[r2SCAN+rVV10] Zn(0001) bonded to B-terminated ReB2(0001): work of separation = 1.05 J/m2, work of adhesion (limited to the metal's work of cohesion) = 1.05 J/m2, Young contact angle θY = 36 degrees, interfacial separation = 2.42 Å
[r2SCAN+rVV10] Pmn21 Cu2MgSiS4(110) on Pmc21 ScAlN2(100) [wurtzite (11-20)]: work of separation = 1.43 J/m2, shortest interfacial contact distance = 1.74 Å, interfacial dipole = 1.04 eV
[r2SCAN+rVV10] F-43m CdTe(110) on Amm2 KNbO3(010): work of separation = 0.41 J/m2, shortest interfacial contact distance = 2.20 Å, interfacial dipole = 0.37 eV
[r2SCAN+rVV10] R-3m Bi2Se3(0001) with a P-6m2 TaN(10-10) overlayer (remark: this method failed a lab check: work of separation): work of separation = 0.34 J/m2